First-principles data

When PdHf2N (R-3m) is calculated with PBEsol, the resistivity ρ at 300 K is 32 μΩ-cm. When rock salt HfC (Fm-3m) (uniaxial [110] strain of +1.5%) is calculated with OFR2, the electronic DOS in a window of about ±0.2 eV centered on the Fermi energy is 0.136 states/eV per atom, the intraband plasma frequency ω_p (isotropic average) is 3.600 eV, the direction-averaged ρλ is 26.83 10⁻¹⁶ Ω m², the elastic strain energy is 3.523 meV/atom and the uniaxial stress σ (positive in tension) is 6.578 GPa. When TiKF2Cl2 (P4/mmm) is calculated with PBEsol, the transverse sound velocity v_t of the polycrystalline aggregate is 3.094 km s⁻¹ and the Θ_D (elastic) is 374.6 K. When CaBa2H6 (Fm-3m) is calculated with r2SCAN, the mean atomic volume is 17 Å³/atom. We ran WC on Ag2CdZr (I-4m2) and found that its electronic DOS in a window of about ±0.2 eV centered on the Fermi energy is 0.422 states/eV per atom and its mean Fermi speed is 4.794 10⁵ m/s. We ran r2SCAN on Al5P4As (I-4m2) (pressurized to 4 GPa) and found that its a-axis length is 3.846 Å, its lattice constant c is 27.15 Å, its crystallographic density D_x is 2.759 g cm⁻³, its mean nearest-neighbour (NN) spacing is 2.349 Å, its shortest Al nearest-neighbour distance is 2.343 Å and its maximum distance from Al to its first-shell neighbors is 2.399 Å. We ran LDA on Mg3Y3CuSi2 (P-62m) and found that its electronic DOS in a window of about ±0.2 eV centered on the Fermi energy is 0.320 states/eV per atom. We ran PBEsol on Sn2CdMgP4 (I-4) (remark: without LO-TO splitting) and found that its highest phonon wavenumber at q = 0 (without LO–TO splitting) is 361 cm⁻¹. We ran HSE06 on Sr2Cu (Pnnm) and found that its bulk modulus is 17 GPa. When HfSeH2 (R-3m) is calculated with rev-vdW-DF2, the frequency of the lowest Γ-point optical mode (negative values denote imaginary frequencies) is 44.18 cm⁻¹. When K2HfF4BrCl (Cm) is calculated with r2SCAN+SOC (remark: doubtful: the cell and its end members may not have kept one structure), the mixing enthalpy with respect to C2/m K2HfF4Cl2 and C2/m K2HfF4Br2 is 1.476 meV/atom. We ran PBEsol on AlInSrGe2 (P3m1) and found that its single-crystal elastic constant C33 is 83.19 GPa, its single-crystal elastic constant C44 is 26.00 GPa, its ν_H is 0.259, its speed of sound (longitudinal, polycrystalline) is 4.271 km s⁻¹, its transverse sound velocity v_t of the polycrystalline aggregate is 2.435 km s⁻¹ and its Θ_D (elastic) is 277.8 K. When Cd2Rh3Nb (P4/mmm) is calculated with PBEsol, the mean atomic volume is 16 Å³/atom. We ran r2SCAN on Ta3C2 (P-3m1) and found that its ρλ along the c-axis is 14.25 10⁻¹⁶ Ω m². When ZnS (P63mc) (pressurized to 5 GPa) is calculated with PBEsol, the calculated minimum direct energy gap is 2.338 eV. Experimentally, ZnS (sphalerite, F-43m) at ambient pressure has a band gap of 3.6 eV. When In2Al3P5 (I-4m2) (at 2 GPa) is calculated with HSE06, the mean atomic volume is 22 Å³/atom.